Within r2SCAN on HSE06 geometries, the (V<sub>C</sub>–S<sub>C</sub>) defect complex in 4H-carborundum (4H polytype, charge +1, spin 1/2, on the hexagonal site of C and the quasi-cubic site of C, about Cs symmetry, nucleus: C with 4 Si at 1.85 to 1.89 Å, 1.89 Å from the atom with the most spin, mean of 2 alike) (remark: in a test radical the isotropic part was over 25% off the all-electron value) is found to have an A<sub>iso</sub>(¹³C) of 7.30 MHz and a dipolar ¹³C hyperfine coupling constant T (A∥ = a<sub>iso</sub> + 2T) of 1.97 MHz.
Helium hopping between interstitial positions in orthorhombic titanium monosilicide in No. 62 (along the fastest direction [010], He pressure of 1 bar, assuming a dilute solution and no compound formation) was studied in RPBE + harmonic transition-state theory on rescaled r2SCAN geometries and vibrations (remark: not checked against measurements), where its log10 permeability in atoms/(m·s) at 100 °C equals -42.6, its log10 permeability in atoms/(m·s) at 400 °C equals -16.6 and its log10 permeability in atoms/(m·s) at 800 °C equals -4.6.